[PBEsol] Sr2Cu4GeP3 [P-4m2], neutral Cu vacancy (site 2 of 3), 40-atom cell, from the pure elements: energy of formation = 0.92 eV
[HSE06] U₃As₄ [#220], neutral uranium monovacancy, 28-atom supercell, As-rich conditions (remark: doubtful: it includes the strain energy of another functional's geometry): energy of formation = 0.95 eV
[PBEsol] ordered In₀.₅Ga₀.₅N [#7], neutral hydrogen in an interstitial position, vs. pure elements, 32 atoms/cell: energy of formation = 1.25 eV
[SCAN+rVV10] SnSi₆ [#12], neutral hydrogen in an interstitial position, 42-atom supercell, Si-rich conditions (remark: doubtful: it includes the strain energy of another functional's geometry): energy of formation = 1.54 eV
[r²SCAN] Ga₃BN₂P₂ [#156], neutral boron monovacancy, vs. pure elements, 32 atoms/cell: energy of formation = 3.04 eV
[PBEsol] V₃TiC₂Ge₂ [#156], neutral germanium-on-vanadium antisite defect (site 2 of 3), vs. pure elements, 32 atoms/cell: energy of formation = 4.46 eV
[PBEsol] Ta₃Si₂ [#127], neutral tantalum-on-silicon antisite defect, 30-atom supercell, Si-rich conditions: energy of formation = 4.70 eV
[HSE06] Ga₆P₄AsSb [#6], neutral antimony-on-phosphorus antisite defect (site 1 of 4), vs. pure elements, 24 atoms/cell (remark: doubtful: it includes the strain energy of another functional's geometry): energy of formation = 0.96 eV
[r²SCAN] ZrPtGa2 [Pnma], neutral Pt vacancy, 32-atom cell, from the pure elements: energy of formation = 2.65 eV
[r²SCAN+D3(BJ)-ATM] YScAuAg [F-43m], neutral O interstitial, 32-atom cell, from the pure elements (remark: doubtful: a label or description may not fit the structure that was computed): energy of formation = -4.11 eV
[PBEsol] WNb₃Se₈, neutral niobium monovacancy (site 1 of 3) in a sheet, vs. pure elements, 36 atoms/cell: energy of formation = 5.12 eV
[r²SCAN+SOC] ZnCu₄Hf [#216], neutral hafnium monovacancy, vs. pure elements, 24 atoms/cell (remark: doubtful: it includes the strain energy of another functional's geometry): energy of formation = 2.64 eV
[r²SCAN] CdAgKS₂ [#13], neutral cadmium monovacancy, vs. pure elements, 30 atoms/cell: energy of formation = 2.76 eV
[PBEsol] Fe6GaGe [P-6m2], neutral Fe vacancy (site 1 of 2), 24-atom cell, from the pure elements: energy of formation = 1.38 eV
[LDA] Pb7SSe5Te [Cm], neutral Se vacancy (site 2 of 5), 42-atom cell, from the pure elements (remark: doubtful: it includes the strain energy of another functional's geometry): energy of formation = 2.45 eV
[r²SCAN+rVV10] MnCuCs₂Cl₆ [#139], neutral cesium monovacancy, vs. pure elements, 30 atoms/cell (remark: doubtful): energy of formation = 5.08 eV